Simulation summary

triclinic Cr2 Cu5 O10(01-1) surface (space group P-1) by r2SCAN+U+rVV10 → E_surf 0.70 J/m2
monoclinic K2 O9 Ti4(100) surface (space group C2/m) by r²SCAN → E_surf 0.34 J/m2
orthorhombic Ga1 O5 Sc1 Sr2(011) surface (space group Ima2) by r²SCAN (remark: may be polar) → E_surf 1.34 J/m2
monoclinic Cu3 K1 S2(20-1) surface (space group C2/m) by r2SCAN+rVV10 → E_surf 0.55 J/m2
orthorhombic Be1 C7 Si4 V20(011) surface (space group Cmm2) by r²SCAN → E_surf 3.16 J/m2
hexagonal B1 Be1 Zr1(20-23) surface (space group P6_3/mmc) by r²SCAN → E_surf 2.63 J/m2
L12 Pt3Ag (space group Pm-3m), (110) surface by r2SCAN+rVV10 → E_surf 2.04 J/m2
SrCaSi3 (space group Cmcm), (111) surface by LDA → E_surf 0.80 J/m2